Computed values

near-interfacial O_i defect in an a-HfO2/a-In2O3 stack (6.9 Å into the amorphous In2O3 from interface 1, bonded to 2 O at charge +2, bonded to 4 In at charge -2) was studied in DFT-HSE06 (remark: one site in one model; one charge is only metastable; the glass itself may hold the carrier; its depth differs with its charge; this method missed its lab check; includes rebonding), where its vertical charge transition level above the VBM of amorphous In2O3 (charge -1 → 0) equals 0.10 eV, its energy gained by relaxing the defect in charge state 0 from the geometry of charge state -1 equals 2.50 eV and its configuration-coordinate difference ΔQ between the 0 and -1 charge states equals 21.6 amu^½ Å.

Within r2SCAN-D4/SMD//B3LYP-D4, OH⁻ attack on Si(SiH3)3–Br (molecular model of silicon after a halogen etch) in water with rupture of the Si–Br bond (4 further explicit waters, etchant at 1 mol/L, direct path with no adduct) (remark: this method missed its lab check; the change with temperature is unreliable; rough, as its top isn't a saddle) is found to have a log10 of the reaction rate per bond in 1/s from the Eyring equation at 80 °C with 1 M etchant of 6.7.

Within DFT-r2SCAN, interstitial Mo in NbSi2 [P6222] is found to have a Bader charge on Mo of -0.14 e, a Mo magnetic moment of 0 μ_B, a relaxation volume ΔV_rel of 20.0 Å³, a shortest Mo-Si interatomic distance of 2.34 angstrom and a shortest Mo-Nb interatomic distance of 2.56 angstrom.

Within r2SCAN+rVV10, the etch step (*O)ZrF3 + H2O(g) → *OH + ZrF3(OH)(g) (H2O breaking the last Zr-O back bond; once the site has reacted with 2 HF; Zr in place of the reacting Si atom; the site also has a dative bond to *OH) on (101)-oriented α-cristobalite SiO2 with 4.9 single surface silanol groups per square nanometer (1.63 nm² cell) is found to have a change in zero-point energy upon adsorption, before reaction of 0.13 eV and a zero-point vibrational energy (ZPVE) correction to the reaction energy, with reactants and products at infinite separation of -0.02 eV.

Within rev-vdW-DF2, the SiH2(CH3)2/W(110) adsorption system is found to have a change in zero-point vibrational energy (ZPVE) upon adsorption of -0.05 eV, a sum of net atomic Bader charges over the adsorbate of -0.52 e, a change in work function due to adsorption of one adsorbate per 1.14 nm² of -0.54 eV and a highest-frequency harmonic mode of the adsorbate of 3019 cm-1.

Within DFT-HSE06, a Be_{B}-C_{N} pair in hexagonal BN (at the measured lattice, charge +1, spin 1/2, about Cs symmetry, nucleus: N with 3 B at 1.44 to 1.45 Å, 2.49 Å from the atom with the most spin, mean of 2 alike) is found to have a ¹⁴N HFC principal value A_ii (lowest in magnitude) of 1.72 MHz, a ¹⁴N principal hyperfine coupling constant (middle by magnitude) of 2.16 MHz, a largest-magnitude principal value of the ¹⁴N hyperfine tensor of 8.16 MHz and a core spin-polarisation contribution to the ¹⁴N Fermi contact term of -2.09 MHz.

Within RPBE//rev-vdW-DF2, SiH3CH3 adsorbed on Si-terminated Mo3Si(110) precovered with 8.9 Cl per nm² (1.35 nm² cell) (remark: the same calculation in rev-vdW-DF2 missed its lab check on clean surfaces; it binds differently on the clean surface) is found to have a ΔE_ads relative to the clean surface (positive = weaker adsorption) of 0.81 eV.

A Ga atom (bonded to 4 O; to 5 O without the defect; 2.12 Å from the defect) at an O vacancy (charge +2; the missing O was bonded to 2 In and 1 Ga; nearest metals Ga at 2.1 Å, In at 2.2 Å, In at 2.3 Å, In at 3.1 Å and Zn at 3.4 Å) in amorphous InGaZnO_x (In/Ga/Zn molar ratio 3/1/1) was studied in DFT-r2SCAN (remark: such values missed their lab check; a learned potential made the glass), where its ⁷¹Ga quadrupolar coupling constant C_Q equals 9.2 MHz and its quadrupolar asymmetry equals 0.62.

Within harmonic transition-state theory on RPBE//rev-vdW-DF2, the conversion of surface-bound N2O to surface-bound N2 and one O adatom on Ir(111) with acac preadsorbed at an areal density of 3.1 nm⁻² (1.61 nm² cell, acac: acetylacetonate) (remark: an adsorbed state may be short-lived; the layer has a lower arrangement that the search missed; the search may have missed a lower arrangement of the layer; the reactant is unbound in this method, so this means little) is found to have a decadic logarithm of the forward rate coefficient in s⁻¹ at 200 °C of 12.7, a decadic logarithm of the forward rate coefficient in s⁻¹ at 300 °C of 12.8 and a decadic logarithm of the forward rate coefficient in s⁻¹ at 400 °C of 12.8.

Pt(NH2OH)2(H2O)2²⁺ (aq) (square planar, singlet, ligand bound by 2 amine N, protonated at O on N ×2; ligand, in any protonation state: hydroxylamine) was studied in ωB97M-V/SMD//B3LYP-D4 with no outer waters, where its IAO-derived charge on the platinum atom equals 0.85 e, its mean intrinsic atomic orbital (IAO) charge per NH2OH ligand equals 0.36 e, its average IAO charge per water ligand equals 0.21 e and its intrinsic atomic orbital (IAO) charge of the most positive hydrogen equals 0.455 e.

a C vacancy near the SiO2/4H-SiC(1-100) interface (2.0 Å into the 4H-SiC from interface 1, at a site bonded to 4 Si) was studied in DFT-HSE06 (remark: one site in one model; this method missed its lab check; includes rebonding), where its configuration-coordinate difference ΔQ between the 0 and -2 charge states equals 6.7 amu^½ Å.

S trapped at a vacancy in Ni [Fm-3m] (ferromagnetic, vacancies in equilibrium, under 1 bar of S2, if no compound forms) was studied in r2SCAN on rescaled RPBE geometries (remark: not checked against measurements; this functional tends to overestimate metals' moments), where its log10 of the equilibrium concentration of dissolved S in atoms per host atom at 100 °C equals -3.2, its log10 of the equilibrium concentration of dissolved S in atoms per host atom at 400 °C equals -3.0 and its log10 of the equilibrium concentration of dissolved S in atoms per host atom at 800 °C equals -2.9.

A Ga atom (neighbours O at 1.82, 1.86, 1.88 and 1.91 Å; nearest metal Zn at 2.98 Å; 2.56 Å from the defect) at interstitial H (charge +1; as a hydroxyl; nearest metals Ga at 2.4 Å, Ga at 2.5 Å, Ga at 2.6 Å, In at 2.8 Å and Zn at 2.8 Å) in amorphous InGaZnO_x (In/Ga/Zn molar ratio 2/3/1) was studied in LAK on r2SCAN geometries (remark: such values missed their lab check; a learned potential made the glass), where its ⁷¹Ga quadrupolar coupling constant C_Q equals 34.9 MHz and its quadrupolar asymmetry equals 0.50.

An O atom (bonded to 2 In and 1 Zn; 2.39 Å from the defect) at an O vacancy holding one H (charge -1; as H on metal; the missing O was bonded to 4 In; nearest metals In at 1.8 Å, In at 2.1 Å, In at 2.5 Å, In at 2.5 Å and Ga at 3.4 Å) in amorphous In-Ga-Zn oxide (In:Ga:Zn = 4:1:1) was studied in DFT-r2SCAN (remark: not checked against measurements; a learned potential made the glass; it may ionize in a larger cell; metals trap two of the electrons, and in HSE06 such forms are almost never as stable as charge +1; without the cell's charged background, about 0.2 eV higher per unit of positive charge; with the core hole its sign may differ), where its initial-state chemical shift of the O 1s binding energy from its mean in the defect-free film equals -0.63 eV and its initial-state contribution to the O 1s binding energy shift, referenced to the same atom with no defect present equals -0.28 eV.

Within ωB97M-V//r2SCAN+rVV10, SiH2(NHtBu)2 adsorbed on bare MgO(100) (coverage 0.71 per nm², intact) (remark: not checked against measurements) is found to have an energy of adsorption, negative when adsorption is favorable of -1.75 eV.

Within r2SCAN ΔSCF on HSE06 geometries, a Si atom (bonded to 1 O at 1.79 Å and 4 N at 1.79 to 2.00 Å; bonded to the added O; 3.2 Å into the amorphous Si3N4 from the interface) at interstitial O (charge -2; 2.6 Å into the amorphous Si3N4 from the interface) in a stack of SiO2 on Si3N4 (remark: atoms' shifts narrowly missed their lab check; one small model of the interface; the frozen core made Si's shifts 12% too large in test molecules) is found to have a Si 2p BE shift (reference: mean peak position inside the amorphous Si3N4, defect absent) of -0.62 eV.